Computed values

Task: estimate the PBE0-D3(BJ) on r2SCAN+rVV10 geometries result for one Ne atom in amorphous HfAl2O5 (remark: not checked against measurements; a learned potential made the glass).
Answer: binding energy at the deepest site in the host (free gas as zero, negative if bound, median across 5 cells) 0.65 eV

Task: estimate the r2SCAN on r2SCAN+rVV10 geometries result for one Ne atom in Ga2O3 with an amorphous structure (remark: not checked against measurements; a learned potential made the glass).
Answer: binding energy at the deepest site in the host (free gas as zero, negative if bound, median across 5 cells) 0.26 eV